DFT results

* Cs3Ca2NpS6 in C2/m: r²SCAN+rVV10 electric field gradient (EFG) V_zz at calcium nuclei 1.10 ×10²¹ V/m², Ca quadrupolar asymmetry parameter η_Q 0.19, magnitude of the Ca quadrupole coupling constant 1.09 MHz, highest Ca NQR frequency 0.232 MHz
* AcOsAl4Si2 in P4/mmm: r²SCAN electric field gradient (EFG) V_zz at actinium nuclei 13.6 ×10²¹ V/m², Ac quadrupolar asymmetry parameter η_Q 0.00, electric field gradient (EFG) V_zz at aluminum nuclei 3.34 ×10²¹ V/m², Al quadrupolar asymmetry parameter η_Q 0.89, magnitude of the Al quadrupole coupling constant 11.8 MHz, highest Al NQR frequency 3.19 MHz
* LiYb2Fe2N3 in C2/c: r²SCAN electric field gradient (EFG) V_zz at lithium nuclei -0.33 ×10²¹ V/m², Li quadrupolar asymmetry parameter η_Q 0.18, magnitude of the Li quadrupole coupling constant 0.316 MHz, highest Li NQR frequency 0.159 MHz, electric field gradient (EFG) V_zz at iron nuclei 8.28 ×10²¹ V/m², Fe quadrupolar asymmetry parameter η_Q 0.72
* Ni2PtP in Cmcm: r²SCAN electric field gradient (EFG) V_zz at nickel nuclei -3.31 ×10²¹ V/m², Ni quadrupolar asymmetry parameter η_Q 0.26, magnitude of the Ni quadrupole coupling constant 13.0 MHz, highest Ni NQR frequency 6.56 MHz, electric field gradient (EFG) V_zz at phosphorus nuclei -2.39 ×10²¹ V/m², P quadrupolar asymmetry parameter η_Q 0.83
* tetragonal Ir2InB2 in I4/mmm: r²SCAN electric field gradient (EFG) V_zz at indium nuclei -12.2 ×10²¹ V/m², In quadrupolar asymmetry parameter η_Q 0.00, magnitude of the In quadrupole coupling constant 228 MHz, highest In NQR frequency 38.0 MHz, electric field gradient (EFG) V_zz at boron nuclei -1.28 ×10²¹ V/m², B quadrupolar asymmetry parameter η_Q 0.00
* tetragonal YPdBC in P4/nmm: r²SCAN electric field gradient (EFG) V_zz at boron nuclei -2.09 ×10²¹ V/m², B quadrupolar asymmetry parameter η_Q 0.00, magnitude of the B quadrupole coupling constant 2.05 MHz, highest B NQR frequency 1.03 MHz, electric field gradient (EFG) V_zz at carbon nuclei -2.55 ×10²¹ V/m², C quadrupolar asymmetry parameter η_Q 0.00
* orthorhombic HfTi2NiCu2Al3 in Amm2: r²SCAN electric field gradient (EFG) V_zz at copper nuclei -3.39 ×10²¹ V/m², Cu quadrupolar asymmetry parameter η_Q 0.15, magnitude of the Cu quadrupole coupling constant 18.1 MHz, highest Cu NQR frequency 9.06 MHz
* monoclinic CaAcAl3O7 in P2_1: r²SCAN electric field gradient (EFG) V_zz at calcium nuclei -2.94 ×10²¹ V/m², Ca quadrupolar asymmetry parameter η_Q 0.88, magnitude of the Ca quadrupole coupling constant 2.90 MHz, highest Ca NQR frequency 0.570 MHz, electric field gradient (EFG) V_zz at actinium nuclei -39.8 ×10²¹ V/m², Ac quadrupolar asymmetry parameter η_Q 0.28